Calculated properties

| formula | space group | case | theory | result |
|---|---|---|---|---|
| Ta$_2$W$_4$Mo | R$\bar{3}$m, no. 166 | - | DFT (PBEsol) | density of states within about 0.2 eV of the Fermi energy 0.395 states/eV per atom; Hill shear modulus 126.7 GPa; Young's modulus (Voigt–Reuss–Hill average) 330.8 GPa; C11 453.5 GPa; C12 195.5 GPa; C13 211.7 GPa |
| MgNi$_2$Al | P4/mmm, no. 123 | - | DFT (r2SCAN) | density of states within about 0.2 eV of the Fermi energy 0.536 states/eV per atom; mean magnitude of the group velocity on the Fermi surface 4.835 10⁵ m/s |
| NaRhF6 | R-3 | -1.6% biaxial strain in the (0001) plane | DFT (r2SCAN) | density of states within about 0.2 eV of the Fermi energy 0.680 states/eV per atom; spin polarisation near the Fermi level -100 %; largest atomic spin magnetic moment 1.098 μB |
| indium monotelluride-II | - | shear strain of +1.5% between the [001] and [110] directions | DFT (PBEsol) | density of states within about 0.2 eV of the Fermi energy 0.461 states/eV per atom; mean magnitude of the group velocity on the Fermi surface 10.10 10⁵ m/s; energy difference ΔE with respect to the unstrained lattice 0.300 meV atom⁻¹; τ 0.217 GPa |